DFT results

β-digallium triselenide(010) surface, 11.7 Å film
functional: HSE06@PBE
calculated minimum direct band gap: 2.259 eV
experiment: bulk Ga2Se3 (β, Cc): band gap = 1.98 eV (300 K, electrical)

Al5 As3 P2(11-20) surface [No. 160], 8.0 Å film
functional: DFT-PBE
ionization energy: 5.5 eV

1T-lithium titanium disulfide(10-10) surface [No. 164], 8.8 Å film
functional: DFT-PBE
DOS within ~0.2 eV of E_F: 0.434 states/eV per atom

Mo1 Se1 Te1 [No. 164]
functional: LDA (VWN)
calculated band-gap energy: 0.4 eV

Ge2 Ni3 Pt5 Si6 [No. 6]
functional: DFT-r2SCAN
DOS within ~0.4 eV of E_F: 0.280 states/eV per atom

Co1 Ge1 Ni1 Si1(010) surface [No. 26], 11.6 Å film
functional: DFT-PBEsol
surface formation energy: 2.2 J/m²

C1 N1 Sc2(110) surface [No. 123], 9.2 Å film
functional: DFT-PBE
avg. NN distance r_NN: 2.247 Å
vertical distance between the film's topmost and bottommost nuclei: 6.969 Å
minimum interatomic distance: 2.164 Å

strontium palladium zinc silicide (SrPdZnSi2) [No. 119], (100) facet, 8.5 Å film
functional: DFT-PBE
DOS within ~0.2 eV of E_F: 0.414 states/eV per atom

rhombohedral bismuth(III) telluride, 2D form, 2 layers
functional: HSE06@PBE
electron affinity: 4.3 eV
experiment: Bi2Te3 (R-3m): electron affinity = 5.2 eV

barium magnesium lead antimonide (BaMg2PbSb) [No. 25]
functional: PW91
DOS within ~0.4 eV of E_F: 0.213 states/eV per atom

F1 Te1 Y1(100) surface [No. 129], 12.2 Å film
functional: DFT (LDA)
calculated minimum direct band gap: 0.932 eV

4H-silicon carbide, P_Si defect (site 1 of 2), 1 in 16
functional: GFN1-xTB (tight binding)
calculated largest gap near E_F: 2.391 eV
calculated energy separation between the highest filled and lowest empty states: 0.000 eV
experiment: undoped SiC (4H, P63mc): band gap = 3.26 eV (below 5 K)